First-principles data

[DD-PBE0 on HSE06 geometries] zinc-blende GaAs [F-43m], B on Ga's site next to a vacancy of Ga, charge 0, spin 3/2, about Cs symmetry, nucleus: As with 3 Ga at 2.45 to 2.46 Å, 4.33 Å from the atom with the most spin (remark: the ground state is unsure; rough, as it's sensitive to the k-mesh): quadrupole coupling eQVzz/h of ⁷⁵As = 100 MHz